DFT results

Crystal	Space group	System	Method	Density of states within about 0.2 eV of the Fermi energy [states/eV per atom]
GeSi3C	Cm	(010) surface, 5.3 Å film	GGA-PBEsol	0.251
Mo	Im-3m	(110) surface, 17.9 Å film	GGA-PBEsol	0.780
HfMoN<sub>2</sub> (11-20)	P-6m2, no. 187	4.4 Å thick	GGA-PBE	0.668
TiIrO<sub>4</sub> (010)	Cmmm, no. 65	9.7 Å thick	GGA-PBEsol	0.513